Simulation summary

| Crystal | Space group | Case | Functional | Remark | Result |
|---|---|---|---|---|---|
| NiSi | Pnma | interstitial phosphorus (P_{i}), P takes a site of Ni and pushes that atom out, under 1 bar each of PH3 and H2, if no compound forms | RPBE on rescaled r2SCAN geometries | not checked against measurements | common logarithm of the equilibrium P-to-host atom ratio in solid solution at 100 °C -35.0; common logarithm of the equilibrium P-to-host atom ratio in solid solution at 400 °C -19.2; common logarithm of the equilibrium P-to-host atom ratio in solid solution at 800 °C -11.8 |
| 3C-SiC (F-43m) with Sn on 3.7% of the C sites (1.8×10²¹ cm⁻³) | - | periodic array of neutral dopants, at the undoped r2SCAN lattice, no spin-orbit coupling | DFT-r2SCAN | not checked against measurements | ratio of free-carrier concentration in the host bands to dopant concentration 0.00 |
| the aqueous oxidation of the Ge-Si bond of Ge(OSiH3)3-SiH3 (a cluster model of SiGe under its native oxide) by HO2⁻ | - | 3 further explicit waters, etchant at 1 mol/L, multistep oxidation | ωB97M-V/SMD//B3LYP-D4 | this method missed its lab check | ΔE_elec of the reactant complex vs. separated reactants -41.3 kJ mol⁻¹; electronic energy change from the separated reactants to the first intermediate (adduct) -82.0 kJ mol⁻¹; electronic energy of the second transition state relative to the separated reactants (Si-O forms and Ge-O breaks) -55.5 kJ/mol; electronic energy of the second intermediate relative to the separated reactants (with the bond whole) -78.9 kJ/mol; electronic energy ΔE of the third TS (rupture of the Ge–Si bond) measured from the isolated reactants -82.0 kJ mol⁻¹; electronic energy of the third intermediate relative to the separated reactants (with the bond broken and nothing in its place) -146.7 kJ/mol |
| gas-phase reaction MoCl5 + SiH3NHSiH3 → Mo(N(SiH3)2)Cl4 + HCl | - | second reactant: a molecular model of an imide bridge; surface modeled: silicon nitride | ωB97M-V//ωB97X-D3(BJ) | not checked against measurements | 298 K reaction enthalpy -31.9 kJ mol⁻¹; Gibbs free energy change for the reaction at 100 °C and 1 bar -13.1 kJ mol⁻¹; Gibbs free energy change for the reaction at 200 °C and 1 bar -8.6 kJ mol⁻¹; Gibbs free energy change for the reaction at 300 °C and 1 bar -4.4 kJ mol⁻¹; Gibbs free energy change for the reaction at 400 °C and 1 bar -0.3 kJ mol⁻¹ |
| m-HfO2 | - | aluminum–nitrogen defect pair (Al_{Hf}–N_{O}), charge +1, spin 1/2, on the O site with 3 Hf at a mean 2.08 Å, about C1 symmetry, nucleus: Al with 4 O at 1.86 to 1.89 Å and 1 N at 1.88 Å, part of the defect, 1.88 Å from the atom with the most spin | DFT-HSE06 | this charge is never the stable one; the isotropic part lacks core polarization | aluminum-27 A-tensor principal value closest to zero -26.6 MHz; intermediate-magnitude principal component of A(²⁷Al) -29.9 MHz; principal ²⁷Al hyperfine coupling of largest magnitude -30.4 MHz |
| process WBr4(g) + e⁻ → WBr3(g) + Br⁺(g) + 2e⁻ | - | - | PBE0-D3(BJ)//ωB97X-D3(BJ) | not checked against measurements | thermodynamic threshold energy at 0 K 15.06 eV |
| substrate-free Hf0.5Zr0.5O2 film with a thickness of 6 cation layers, cut parallel to the (101) plane of the polar Pca21 crystal | - | polar axis c, Hf and Zr in alternate planes, 1×2 cell, with 1 × (O²⁻ added on the positive face and O²⁻ taken off on the negative face) per 74 Å² cell | r2SCAN+rVV10 | not checked against measurements; the k-mesh can miss a band edge | electron affinity from the bulk CBM at the positive polar surface 2.61 eV; electron affinity χ of the negatively poled surface, referenced to the bulk conduction band minimum 2.02 eV |
| gas-phase dissociation IrMeF2⁺ → IrF2 + CH3⁺ | - | - | ωB97M-V//ωB97X-D3(BJ) | not checked against measurements | energy change on dissociation at 0 K 2.24 eV |
| bare wurtzite ZnO(10-10) | - | N atom (in C2H6N; bonded to 2 C, and to 2 Zn of the surface; one of 2 alike) of the adsorbed product of the step Hf(NMe2)3* → Hf(NMe2)2* + NMe2* (earlier: Hf(NMe2)4 dissociates at its bond to NMe2), coverage 0.75 per nm² | HSE06 ΔSCF on r2SCAN+rVV10 geometries | not checked against measurements; the product may have lower forms | N 1s binding energy minus that of N bonded to 2 C and one Hf in Hf(NMe2)4 gas 0.60 eV |
| gas-phase dissociative electron attachment e⁻ + MoCpCl(CO) → MoCp(CO)⁻ + Cl | - | - | PBE0-D3(BJ)//ωB97X-D3(BJ) | not checked against measurements; a ground state's spin is unsure | thermodynamic threshold energy at 0 K 3.72 eV |
| gaseous IrCl2(NH2) | - | name: amidodichloroiridium | ωB97M-V//ωB97X-D3(BJ) | - | Eel(S = 1) − Eel(S = 0) 0.30 eV |
| MoCl4 adsorbed on the Mo (110) facet | - | - | detailed balance with unit sticking on optB88-vdW//rev-vdW-DF2 | the same calculation in rev-vdW-DF2 missed its lab check on binding energies; some starts fell apart, so it may be short-lived | log10 k_des (s⁻¹) at 200 °C -41.0; log10 k_des (s⁻¹) at 300 °C -30.7; log10 k_des (s⁻¹) at 400 °C -23.5 |
| 12.5 cat.% Gd + 6.25 cat.% Ce co-doped tetragonal Hf0.5Zr0.5O2 (P42/nmc) with compensating O vacancies on 3.12% of O sites | - | stress-free, one quasi-random Hf13Zr13Gd4Ce2O62 cell | r2SCAN+rVV10 | this method missed its lab check; the tetragonal cell is distorted, and is tetragonal only on average; nearer to cubic than to tetragonal | εr^S (static, mean) 27.7; lowest principal clamped static permittivity ε^S 26.2; intermediate principal component of the static permittivity tensor (clamped) 27.3; largest principal static εr at constant strain 29.7 |
| a-InGaZnO (In:Ga:Zn = 3:1:1) | - | O atom (bonded to 1 In, 1 Ga and 2 Zn; 3.25 Å from the defect) at interstitial H (charge +1; as a hydroxyl; nearest metals In at 2.6 Å, Zn at 2.7 Å, In at 2.7 Å, Ga at 2.7 Å and In at 2.8 Å) | DFT-r2SCAN | such values missed their lab check; a learned potential made the glass | C_Q (e²qQ/h) of ¹⁷O -3.54 MHz; EFG asymmetry parameter η 0.20 |
| amorphous Al2O3 with 7.2 OH per nm² | - | reaction AlMe3 → AlMe2* + Me* (AlMe3 = trimethylaluminium), 1.11 nm² cell, gas at 10 Pa | transition-state theory on HSE06-D3(BJ)//r2SCAN+rVV10 | r2SCAN+rVV10 missed its lab check on sticking probabilities; includes a surface proton's move; one patch of a glass that a learned potential made; other bonds change too; the slab has a lower form; with estimated vibrations | log k (base 10, k in s⁻¹) for the surface reaction from the adsorbed state at 250 °C 6.2 |
| Ni4/Co(0001) | - | unreacted with the surface | RPBE | the same calculation in r2SCAN+rVV10 missed its lab check | energy of the heaped or upright form less the flat-lying form 0.86 eV |
| reaction SiH2I2* → SiH2I* + I* on Si-terminated ZrSi2(021) (axes c < a < b) | - | - | RPBE//rev-vdW-DF2 | the top lies below the separated reactants or products | transition-state level on the energy profile, with the gas-phase reactant as zero 0.27 eV |
| the reaction Al(C2H5)Cl* → AlCl* + C2H5* on Al/Ni-terminated NiAl(110) | - | - | optB88-vdW//rev-vdW-DF2 | the same calculation in rev-vdW-DF2 missed its lab check | ETS − EIS, with the adsorbed reactant as initial state 0.74 eV |
| low quartz (SiO2) | - | fluorine–phosphorus defect pair (F_{O}–P_{Si}), charge 0, C1 symmetry, atom: the defect's P, with 3 O as neighbours | DFT-r2SCAN | - | highest single-atom vibrational wavenumber with all other atoms frozen 573 cm-1; single-atom vibrational frequency along the axis of intermediate stiffness with all other atoms frozen 538 cm-1; lowest vibrational wavenumber from the single-atom partial Hessian (all other atoms frozen) 526 cm-1 |
| H-terminated Si(100)-(2×1) (one H per dimer atom) | - | band of the bend of SiH bonded to three Si (4 modes per cell) at the reacting site before the step Si-H* + HfI4 → Si-HfI3* + HI, 1.2 nm² cell | r2SCAN+rVV10 | - | position of the band's lowest-lying mode in the harmonic approximation 613 cm-1; highest harmonic normal-mode frequency within the band 621 cm-1 |
| reaction Re(OH)2(g) + e⁻ → Re(OH)⁺(g) + OH(g) + 2e⁻ | - | - | CCSD(T)//ωB97X-D3(BJ) | not checked against measurements; includes a large, rough spin-orbit shift; a ground state's spin is unsure | thermodynamic threshold energy at 0 K 12.28 eV |
| loss of Cl⁺ from gas-phase InClBr2⁺ leaving neutral InBr2 | - | - | ωB97M-V//ωB97X-D3(BJ) | not checked against measurements | energy change on dissociation at 0 K 6.33 eV |
| amorphous In-Ga-O with In:Ga = 3:1 | - | O atom (bonded to 3 In and 1 Ga; 3.33 Å from the defect) at an O vacancy (charge +2; the missing O was bonded to 3 In and 1 Ga; nearest metals Ga at 1.9 Å, In at 2.3 Å, In at 2.5 Å, In at 2.5 Å and In at 3.4 Å) | DFT-r2SCAN | not checked against measurements; a learned potential made the glass; includes a lasting rearrangement of the glass; without the cell's charged background, about 0.2 eV higher per unit of positive charge; with the core hole its sign may differ | initial-state O 1s core-level binding energy shift relative to the O average in the defect-free film 0.06 eV; initial-state oxygen 1s core-electron binding energy minus that of the same atom without the defect 0.29 eV |
| free-standing (110) slab of tetragonal (P42/nmc) ZrO2 with 6 cation layers | - | indexed on a 3.6 × 3.6 × 5.2 Å cell, with 2 × (O replaced by 2 F) on each face per 26 Å² cell | r2SCAN+rVV10 | not checked against measurements; it may have no barrier to the lower form; only metastable; the k-mesh can miss a band edge | ionisation energy on the higher-vacuum-level side 8.07 eV; E_vac − E_VBM at the surface with the lower E_vac 7.95 eV; electron affinity χ on the side with the higher vacuum level 3.45 eV; electron affinity of the surface with the lower vacuum level 3.33 eV; calculated energy band gap (counting any surface states) 4.61 eV |
| wurtzite AlN | - | aluminum vacancy (V_{Al}), net spin 3 μB at charge 0 and 2 μB at charge -1 | HSE06 + one-dimensional multiphonon theory | the carrier changes its orbital on the way; other routes probably dominate; such values missed their lab check badly, and real capture can be far faster | σp (direct multiphonon, 300 K, q = -1) 3.9e-19 cm²; σp (direct multiphonon, 150 K, q = -1) 4.1e-19 cm²; σp (direct multiphonon, 450 K, q = -1) 7e-19 cm²; hole capture coefficient Cp at 300 K by direct multiphonon capture, initial charge state -1 3.6e-12 cm³/s; activation energy of the hole capture cross section near 300 K for charge state -1 0.02 eV |
| a-Ta2O5 (4.7 OH/nm²) | - | reaction O-H* + Ru(EtCp)2 → O-Ru(EtCp)* + EtCpH (Ru(EtCp)2 = bis(ethylcyclopentadienyl)ruthenium) at a full inhibitor layer of acetylacetone (enol) (bound by Hacac + OH* → C5H7O2* + H2O; 3.1 per nm²), 1.27 nm² cell | r2SCAN+rVV10 | not checked against measurements; one patch of a glass that a learned potential made; the slab has a lower form | reaction energy from the separated reactants to the adsorbed products 0.98 eV; energy of the separated products relative to the separated reactants 1.37 eV |
| gaseous ZrCl2Br | - | name: bromodichlorozirconium | ωB97M-V without VV10//ωB97X-D3(BJ) | - | magnitude of the dipole moment 0.03 D |
| an isolated pair of neutral As and Te atoms | - | lowest electronic state found, relative to the separate atoms | scalar-relativistic LDA | not checked against measurements | V(r = 0.3 Å) 10182.6 eV; V(r = 0.35 Å) 6894.0 eV; V(r = 0.45 Å) 3416.5 eV; V(r = 0.5 Å) 2463.5 eV; V(r = 0.6 Å) 1386.8 eV; V(r = 0.7 Å) 831.0 eV |
| SiF3 + H2 abstraction channel of the gas-phase H + SiHF3 reaction | - | - | r2SCAN-D4//ωB97X-D3(BJ) | - | 298 K reaction enthalpy -29.1 kJ mol⁻¹ |
| B4C | Cm | interstitial iron (Fe_{i}) | DD-RSH-CAM | a lower state may be missing; this method missed its lab check on levels | E_ZPL (hole capture, initial charge 0) 2.64 eV; dFC (hole capture, initial charge state 0) 0.47 eV; mean phonon energy Eph for capture of a hole by the 0 charge state 64 meV; lower limit of the Huang-Rhys parameter for hole capture at q = 0 7.3; classical activation energy for non-radiative capture of a hole by the defect with charge 0 2.49 eV; emission maximum assuming radiative hole capture by a center of charge 0 2.17 eV |
| In4AsP3 | P-43m | chlorine substituting for phosphorus (Cl_{P}), an ordered alloy, in the growth that favours it most, with chemical potentials relative to the elements of -2.02 eV for Cl and -0.7 eV for P | r2SCAN+rVV10 with HSE06 band edges | not checked against measurements | E_form at the VBM (q = +2) -0.37 eV; E_form at the VBM (q = 0) 1.58 eV; defect formation energy with EF halfway between the VBM and CBM 0.77 eV |
| Cu2O(100) surface bearing 5.6 bridging OH groups per nm², representing the native oxide of copper | - | bis(cyclopentadienyl)dihydridomolybdenum adsorbed, 1.43 nm² cell | rev-vdW-DF2//r2SCAN+rVV10 | not checked against measurements | molecular adsorption energy (negative if bound) -0.86 eV |